Computed values

Task: estimate the r2SCAN+rVV10 result for (cyclopentadienyl)tris(dimethylamido)hafnium adsorbed on a full inhibitor layer of 1,2,4-triazole (bound by triazole + OH* → C2H2N3* + H2O; 4.2 per nm²) on OH-terminated amorphous HfO₂ (6.7 OH nm⁻²) (1.19 nm² cell) (remark: one patch of a glass that a learned potential made).
Answer: nearest-neighbor distance from the molecule's Hf to inhibitor N 2.68 Å, z(Hf, precursor) − z(top heavy atom, undisturbed layer) 1.6 Å and total Bader charge of the adsorbed molecule 0.03 e

Q: What does transition-state theory on rev-vdW-DF2//r2SCAN+rVV10 give for the reaction Mo(NtBu)2(NMe2)2 → Mo(NtBu)(NMe2)2* + NtBu* (Mo(NtBu)2(NMe2)2 = bis(tert-butylimido)bis(dimethylamido)molybdenum) on clean Co(0001) surface (1.47 nm² cell, gas at 10 Pa) (remark: this method missed its lab check on sticking probabilities; a higher saddle may lie on the way)?
A: The log10 of net reaction events per site per second at 150 °C, disregarding competing reactions is 4.2, the log10 of net reaction events per site per second at 250 °C, disregarding competing reactions is 4.1, the log10 of net reaction events per site per second at 350 °C, disregarding competing reactions is 4.1 and the log10 of net reaction events per site per second at 450 °C, disregarding competing reactions is 3.9.

Task: estimate the rev-vdW-DF2//r2SCAN+rVV10 result for the reaction MoF6 → MoF5* + F* at a full inhibitor layer of acetylacetone (enol) (bound by Hacac → C5H7O2* + ½ H2; 3.3 per nm²) on clean Mo(110) surface (1.54 nm² cell) (remark: not checked against measurements; the adsorbed precursor is ionized, so this holds only at about one per cell).
Answer: reaction barrier from the adsorbed state 1.91 eV

Q: What does transition-state theory on r2SCAN+rVV10 give for the reaction MoO2Cl2 → MoO2Cl* + Cl* at a full inhibitor layer of aniline (bound by aniline → C6H6N* + ½ H2; 3.0 per nm²) on clean Rh(111) surface (0.99 nm² cell, gas at 10 Pa) (remark: not checked against measurements; r2SCAN+rVV10's magnetism here may be an artefact; with estimated vibrations)?
A: The log10 of the forward prefactor in s⁻¹ at 400 °C, with the adsorbed state as the initial state is 13.2 and the log k (base 10, k in s⁻¹) for the surface reaction from the adsorbed state at 400 °C is 6.8.

Q: What does r2SCAN+rVV10 give for the reaction RuCpEt(CO)2 → Ru(C5H5)Et(CO)* + CO (RuCpEt(CO)2 = dicarbonyl(cyclopentadienyl)(ethyl)ruthenium) at a full inhibitor layer of bis(dimethylamino)dimethylsilane (bound by SiMe2(NMe2)2 + H* → SiC4H12N* + C2H7N; 2.1 per nm²), less one molecule per cell, on amorphous SiO2 with 4.1 OH per nm² (1.45 nm² cell) (remark: not checked against measurements; a product has no bond to the surface, and might desorb; one patch of a glass that a learned potential made; the reference layer relaxed to a lower form; the slab has a lower form)?
A: The E(adsorbed products) − E(separated reactants) is 1.50 eV and the net reaction energy with reactants and products at infinite separation is 1.98 eV.

Task: estimate the transition-state theory on r2SCAN+rVV10 result for HfCl4 adsorbed on a full inhibitor layer of HCOOH (bound by HCOOH → CHO2* + ½ H2; 7.6 per nm²), less one molecule per cell, on clean Ru(0001) surface (1.57 nm² cell) (remark: not checked against measurements; the inhibitors move aside, over an unknown barrier; with estimated vibrations).
Answer: log10 of the frequency factor for molecular desorption in s⁻¹ at 250 °C 17.6 and decadic logarithm of the molecular desorption rate constant in s⁻¹ at 350 °C 1.0

Q: What does HSE06-D3(BJ)//r2SCAN+rVV10 give for the reaction [C2H5O]* + MoCl5 → Cl* + [C2H5O]MoCl4 at a full inhibitor layer of ethanol (bound by EtOH + OH* → C2H5O* + H2O; 4.5 per nm²) on hydroxylated monoclinic ZrO2(-111), with 4.5 bridging OH per nm² (1.33 nm² cell) (remark: not checked against measurements; in the adsorbed product the ligand only bridges to the surface)?
A: The E(adsorbed products) − E(separated reactants) is -2.37 eV.

Task: estimate the transition-state theory on r2SCAN+rVV10 result for TiBr4 adsorbed on a full inhibitor layer of aniline (bound by aniline → C6H6N* + ½ H2; 4.5 per nm²), less one molecule per cell, on bare TiN(100) slab (1.78 nm² cell) (remark: not checked against measurements; with estimated vibrations).
Answer: Arrhenius activation energy of molecular desorption at 400 °C 0.52 eV, log10 of the frequency factor for molecular desorption in s⁻¹ at 400 °C 16.8, decadic logarithm of the molecular desorption rate constant in s⁻¹ at 250 °C 11.8 and decadic logarithm of the molecular desorption rate constant in s⁻¹ at 400 °C 12.9

Q: What does optB88-vdW//r2SCAN+rVV10 give for the reaction Ru(EtCp)(dmpd) → Ru(EtCp)* + dmpd* (Ru(EtCp)(dmpd) = (2,4-dimethylpentadienyl)(ethylcyclopentadienyl)ruthenium) on clean C54-TiSi₂(001) (1.57 nm² cell) (remark: r2SCAN+rVV10 missed its lab check on barriers; a higher saddle may lie on the way; the saddle may be that of another motion; the slab has a lower form)?
A: The ETS − E(separated reactants) is -2.22 eV.

Q: What does transition-state theory on optB88-vdW//r2SCAN+rVV10 (no better than guessing on published processes) give for the initial uptake of bis(ethylcyclopentadienyl)ruthenium with no inhibitor on W(110), with half a layer of O in threefold hollows (2×1) versus methylated amorphous SiO2 (a model of SiOCH), with 2.8 Si-CH3 and 1.4 OH per nm² (precursor at 10 Pa) (remark: r2SCAN+rVV10 missed its lab check on sticking probabilities; first steps on ideal surfaces, not a film's selectivity; one patch of a glass that a learned potential made; the slab may have a lower form; this approach missed its lab check on selectivity; uptake on O-covered W may be too high; uptake on SiOCH may be too high)?
A: The log10[R(O-covered W)/R(SiOCH)] at T = 250 °C is 14.0.

Q: What does transition-state theory on rev-vdW-DF2//r2SCAN+rVV10 give for the reaction Ta(NtBu)(NMe2)3 → Ta(NtBu)(NMe2)2* + NMe2* (Ta(NtBu)(NMe2)3 = (tert-butylimido)tris(dimethylamido)tantalum) at a full inhibitor layer of butanethiol (bound by BuSH → C4H9S* + ½ H2; 6.1 per nm²) on clean Cu(111) surface (1.48 nm² cell, gas at 10 Pa) (remark: not checked against measurements; a higher saddle may lie on the way; a product has no bond to the surface, and might desorb; a surface atom is drawn up, over an unknown barrier; from a constrained structure, not a true saddle; includes a rearrangement of the surface; the product can fall back, so it assumes a further step that takes 1 s; with estimated vibrations)?
A: The log10 of net reaction events per site per second at 150 °C, disregarding competing reactions is -31.5, the log10 of net reaction events per site per second at 250 °C, disregarding competing reactions is -28.5 and the log10 of net reaction events per site per second at 350 °C, disregarding competing reactions is -26.5.

Task: estimate the transition-state theory on r2SCAN+rVV10 result for H2 adsorbed on amorphous Ta2O5 with 4.7 OH per nm², carrying the product of O-H* + MoO2Br2 → O-MoO2Br* + HBr (1.27 nm² cell, gas at 10 Pa) (remark: not checked against measurements; one patch of a glass that a learned potential made; the precursor's own reaction is doubtful; the reference surface relaxed to a lower form; the slab has a lower form).
Answer: log10 of the fractional coverage of physisorbed or chemisorbed intact molecules in equilibrium with the gas at 250 °C, not counting reactions -7.1

Task: estimate the optB88-vdW//r2SCAN+rVV10 result for tricarbonyl(cycloheptatriene)molybdenum adsorbed on a full inhibitor layer of butanal (bound by butanal → C4H7O* + ½ H2; 4.0 per nm²), less one molecule per cell, on clean W(110) surface (1.48 nm² cell) (remark: not checked against measurements; the adsorbed molecule has taken so much charge that it has all but reacted; the inhibitors move aside, over an unknown barrier).
Answer: E_ads of the molecule (negative = bound) -2.51 eV

Task: estimate the optB88-vdW//r2SCAN+rVV10 result for the reaction Mo(NtBu)2(NMe2)2 → Mo(NtBu)2(NMe2)* + NMe2* (Mo(NtBu)2(NMe2)2 = bis(tert-butylimido)bis(dimethylamido)molybdenum) on OH-covered wurtzite CoO(0001) (5.7 bridging OH/nm²) as a model for the native oxide on Co (1.40 nm² cell) (remark: not checked against measurements; this method nearly closes the oxide's gap).
Answer: E(adsorbed products) − E(separated reactants) -1.73 eV

Task: estimate the rev-vdW-DF2//r2SCAN+rVV10 result for the reaction MoO2Cl2 → MoO2Cl2* (in which the surface's Ge-Si bond parts) on Si0.5Ge0.5(100)-(2×1), with one H on each dimer atom (1.22 nm² cell) (remark: not checked against measurements; a structure isn't fully relaxed; one random arrangement of the alloy).
Answer: reaction energy to the adsorbed products relative to the separated reactants (annealed surface) -0.94 eV

Task: estimate the optB88-vdW//r2SCAN+rVV10 result for RuO4 adsorbed on OH-terminated amorphous InGaZnO₄ (6.9 OH nm⁻²) (1.16 nm² cell) (remark: not checked against measurements; one patch of a glass that a learned potential made; the slab has a lower form).
Answer: E_ads of the molecule (negative = bound) -0.82 eV